Ta$_{2}$Mo$_{4}$CN$_{5}$ in #156 | DFT (PBEsol) (remark: doubtful: it includes the strain energy of another functional's geometry) | heat of formation: -0.86 eV per atom
Ba$_{2}$AuAlCl$_{8}$ in #99 | DFT (PBE) (remark: doubtful: it includes the strain energy of another functional's geometry) | heat of formation: -1.61 eV per atom